We ran HSE06-D3(BJ)//r2SCAN+rVV10 on H2O adsorbed on a full inhibitor layer of butanoic acid (bound by nPrCOOH + OH* → C4H7O2* + H2O; 5.0 per nm²) on a-HfO2 with an OH site density of 6.7 sites/nm² (lateral cell area: 1.19 nm²) (remark: r2SCAN+rVV10 missed its lab check on layers' densities and losses; one patch of a glass that a learned potential made) and found that its molecular adsorption energy (negative if bound) is -0.76 eV. We ran transition-state theory on r2SCAN+rVV10 on H2 adsorbed on amorphous MoO3 with 4.1 OH per nm² (a model of molybdenum's native oxide), carrying the product of O-H* + MoO2(acac)2 → O-MoO2(acac)* + Hacac (in-plane cell area 1.46 nm², pressure of the gas 10 Pa) (remark: not checked against measurements; one patch of a glass that a learned potential made; the precursor's own reaction is doubtful) and found that its log10 of the equilibrium fractional coverage by the intact molecule, ignoring reactions (250 °C) is -7.1. We ran transition-state theory on r2SCAN+rVV10 on (ethylcyclopentadienyl)(pyrrolyl)ruthenium adsorbed on a full inhibitor layer of acetic acid (bound by AcOH → C2H3O2* + ½ H2; 5.6 per nm²), less one molecule per cell, on clean TiN(100) (lateral cell area: 1.78 nm²) (remark: not checked against measurements; its electronic state is in doubt; with estimated vibrations) and found that its Arrhenius activation energy of molecular desorption (250 °C) is 1.39 eV, its log10 of the prefactor of molecular desorption in s⁻¹ (250 °C) is 17.9, its log10 of the rate constant of molecular desorption in s⁻¹ (150 °C) is 1.3, its log10 of the rate constant of molecular desorption in s⁻¹ (250 °C) is 4.5 and its log10 of the rate constant of molecular desorption in s⁻¹ (350 °C) is 6.6. We ran r2SCAN+rVV10 on the reaction [C4H9S]* + Mo(PhEt)2 → [C4H9S]Mo(PhEt)* + PhEt (Mo(PhEt)2 = bis(ethylbenzene)molybdenum) at a full inhibitor layer of butanethiol (bound by BuSH → C4H9S* + ½ H2; 6.1 per nm²) on bare W(110) (1.48 nm² cell) (remark: not checked against measurements; a structure isn't fully relaxed; from a constrained structure, not a true saddle; its electronic state is in doubt) and found that its transition-state energy (relative to the separated reactants) is 9.18 eV.